Computed values

Crystal, Space group, System, Method, Result
Mg3CdO4, Pm-3m, "neutral Mg vacancy, 32-atom cell, from the pure elements", PBEsol, ΔEf 5.66 eV
VMoS4, Pmma, -, PBE+D3(BJ), cell volume per atom 16.8 Å^3/atom